{"compound": "Au2InSb", "space_group": "P21/m", "method": "PBE", "mean distance between the gold site and the 7 closest atoms [angstrom]": 2.917}